Mg3Lu4Al (space group P4/mmm), ε_biax = +2.4% in the (001) plane / EV93 / mean density of states in a window of roughly ±0.2 eV centred on E_F: 0.777 states/eV per atom
In2B2PAs3 (space group Cm), +1.5% biaxial (010) strain at constant perpendicular cell length / GAM / calculated electronic band gap: 0.00 eV